potassium hexafluoronickelate(IV) (K$_{2}$NiF$_{6}$) (#225), (111) facet, 14.0 Å thick film by DFT-LDA -> VBM depth below vacuum 7.51 eV
ordered Cd$_{0.4}$Zn$_{0.6}$S$_{0.8}$Se$_{0.2}$ (#44) by Stillinger-Weber (force field) -> Hill-averaged shear modulus G$_{H}$ 31.87 GPa, Young's modulus (Voigt–Reuss–Hill average) 83.51 GPa, Poisson's ratio (Voigt–Reuss–Hill average) 0.310, speed of sound (longitudinal, polycrystalline) 4.971 km/s, shear sound speed (polycrystalline) 2.608 km/s, Debye temperature from elastic constants 308.7 K
MgSc$_{2}$Hf (#166) by optPBE-vdW -> N(E) within ~0.2 eV of E$_{F}$ 1.417 states/eV per atom, average v$_{F}$ 1.652 10⁵ m/s
Sc2ZrN2 (R-3m), (11-20) surface, 8.0 Å film by HSEsol -> calculated VBM–CBM gap 0.00 eV
Mg$_{2}$Pd$_{3}$As$_{2}$(010) surface (#12), 9.2 Å thick film by r2SCAN meta-GGA -> work function φ 4.39 eV
MnFeBr$_{4}$ (#166), Cl dopant on a Br site (ClBr) (next to 3 Mn), site fraction 1/16 by r2SCAN+rVV10 -> lattice parameter a 3.770 Å, lattice parameter c 37.36 Å, average of the 3 shortest interatomic distances from the doping site 2.546 Å, per-atom volume change ΔV/V$_{0}$ -0.279 %
GeSi$_{2}$ (#10), neutral vacancy on the Ge sublattice (VGe) (site 2 of 2), periodic cell with 48 atoms by r2SCAN meta-GGA -> calculated gap between the highest occupied and lowest unoccupied levels 0.000 eV
TiPt2Se3Te3 (P3m1), I substituting for Te (site 1 of 3), 1 in 12 by vdW-DF-cx (remark: doubtful: it includes the strain energy of another functional's geometry) -> substitution energy E$_{sub}$ -0.13 eV